RbK3Na4S4 [I4mm], +5.4% [100]/[001] shear strain | PET-OMat-S (machine-learned potential) | energy relative to the unstrained cell: 2.928 meV/atom | shear stress: 0.637 GPa
Sc2InAl2N5 [C2/m], -1% biaxial strain in the (001) plane | r²SCAN | energy relative to the unstrained cell: 2.873 meV/atom | mean in-plane stress, positive in tension: -4.520 GPa
Sr3Ca3SnS8 [R-3m], uniaxial [11-20] strain of -3% | PET-OMAD-S (machine-learned potential) | energy relative to the unstrained cell: 4.975 meV/atom | uniaxial stress, positive in tension: -2.078 GPa
delafossite silver indium oxide, +2% uniaxial deformation along [11-20], cell otherwise fixed | PBEsol | energy relative to the unstrained cell: 2.600 meV/atom | uniaxial stress, positive in tension: 3.256 GPa
ScInN2 [C2/m], uniaxial [001] strain of +2.4% | r²SCAN | energy relative to the unstrained cell: 5.795 meV/atom | uniaxial stress, positive in tension: 6.522 GPa
InAlPAs [R3m], (0001) plane strained biaxially by +1%, remaining dimensions unchanged | GFN1-xTB (tight binding) | energy relative to the unstrained cell: 2.225 meV/atom | mean in-plane stress, positive in tension: 1.469 GPa
HfPtS4 [P-3m1], (0001)-plane biaxial strain: +1% | SevenNet-0+D3(BJ) (machine-learned potential) | energy relative to the unstrained cell: 1.818 meV/atom | mean in-plane stress, positive in tension: 1.493 GPa
Ti3Ir2NiAl3 [P-62m], +4.5% biaxial strain in the (0001) plane, other dimensions held | MACE-MPA-0 (machine-learned potential) | energy relative to the unstrained cell: 56.46 meV/atom | mean in-plane stress, positive in tension: 12.29 GPa
beta-Al2TiO5 [Cmcm], +0.75% biaxial strain in the (100) plane | rigid-ion Morse (force field) (remark: doubtful: it relaxed to a cell whose proportions differ from the given one's by over 8%) | energy relative to the unstrained cell: 0.708 meV/atom | mean in-plane stress, positive in tension: 1.443 GPa
CaZrPbO5 [P-1], +2.4% uniaxial deformation along [100], cell otherwise fixed | r²SCAN+rVV10 | energy relative to the unstrained cell: 5.304 meV/atom | uniaxial stress, positive in tension: 4.942 GPa
calcite-type zinc carbonate, (11-20)-plane biaxial strain: -1% | r²SCAN | energy relative to the unstrained cell: 1.345 meV/atom | mean in-plane stress, positive in tension: -2.342 GPa
boron monoselenide (BSe) [R-3m], (0001)-plane biaxial strain: +0.8% | PET-MAD-S 1.6+D3(BJ) (machine-learned potential) | energy relative to the unstrained cell: 1.553 meV/atom | mean in-plane stress, positive in tension: 2.016 GPa
MoNi4 [I4/m], +3% biaxial strain in the (001) plane | SevenNet-0 (machine-learned potential) | energy relative to the unstrained cell: 7.455 meV/atom | mean in-plane stress, positive in tension: 3.122 GPa
Ag4AuSn [C2], uniaxial [001] strain of -2.4% | r²SCAN (remark: doubtful) | energy relative to the unstrained cell: 2.488 meV/atom
SiGe4C [P3m1], +1.5% uniaxial strain along [1-100] | HSE06 | energy relative to the unstrained cell: 1.850 meV/atom | uniaxial stress, positive in tension: 2.116 GPa
Ti2AgAl3 [Cmmm], (010)-plane biaxial strain: +0.75% | PET-OMat-S (machine-learned potential) | energy relative to the unstrained cell: 1.104 meV/atom | mean in-plane stress, positive in tension: 1.438 GPa
Al3NP2 [P3m1], (0001)-plane biaxial strain: -2% | PBEsol | energy relative to the unstrained cell: 8.681 meV/atom | mean in-plane stress, positive in tension: -4.229 GPa
Al4PAs2Sb [I-42m], +1% uniaxial strain along [100] | GFN1-xTB (tight binding) | energy relative to the unstrained cell: 0.359 meV/atom | uniaxial stress, positive in tension: 0.529 GPa
Ge2Si [Imm2], uniaxial [001] strain of -4.5% | GFN1-xTB (tight binding) | energy relative to the unstrained cell: 10.67 meV/atom | uniaxial stress, positive in tension: -3.039 GPa
zincblende gallium nitride, (110)-plane biaxial strain: +1% | GFN1-xTB (tight binding) | energy relative to the unstrained cell: 1.604 meV/atom | mean in-plane stress, positive in tension: 1.946 GPa
Al4P2AsSb [Amm2], +1.5% biaxial strain in the (001) plane, other dimensions held | rSCAN | energy relative to the unstrained cell: 5.318 meV/atom | mean in-plane stress, positive in tension: 2.424 GPa
HfZr2TiO8 [P-42m], (100)-plane biaxial strain: +0.5% | r²SCAN | energy relative to the unstrained cell: 0.738 meV/atom | mean in-plane stress, positive in tension: 2.163 GPa
Pb2Sn2Se2STe [Cm], (001)-plane biaxial strain: +1% | r²SCAN | energy relative to the unstrained cell: 1.370 meV/atom | mean in-plane stress, positive in tension: 0.253 GPa
PbCd3S4 [Cm], +2% biaxial strain in the (100) plane | MACE-MPA-0 (machine-learned potential) | energy relative to the unstrained cell: 3.848 meV/atom | mean in-plane stress, positive in tension: 1.074 GPa